Computed values

PdTl2F6 in Fm-3m, -1.5% uniaxial strain along [110]
functional: LDA
E(ε) − E(0): 0.353 meV per atom
σ_uniaxial (tensile > 0): -0.402 GPa

MgZnS2 in Pna21, +0.5% biaxial strain in the (001) plane
functional: HSE06
calculated VBM–CBM gap: 3.98 eV

CuAu-ordered AlGaN2, P = 10 GPa
functional: r2SCAN+D3(BJ)
mean atomic volume: 10.4 Å³/atom

lithium thioindate in P-4m2, #115
functional: r2SCAN
lattice parameter along the a axis: 3.967 Å
lattice parameter c: 5.745 Å
volumetric mass density: 3.413 g/cc
mean nearest-neighbour (NN) spacing: 2.435 Å
measured: LiInS2 (orthorhombic, Pna21): density 3.54 g/cm³

Cu2Pt3Sr in P6/mmm, #191
functional: PBEsol
compression modulus: 155 GPa

Ca3SeO6 in R-3, #148
functional: r2SCAN
mean atomic volume: 12.2 Å³/atom

Pt3Co in Pm-3m, #221
functional: GAM
remark: without LO-TO splitting
highest Γ-point phonon frequency: 199 1/cm

Ga4InP5 in R3m, #160, +2% [0001] uniaxial strain, lateral dimensions fixed
functional: PBEsol
remark: doubtful
average ε_∞: 11.13
directionally averaged long-wavelength refractive index: 3.336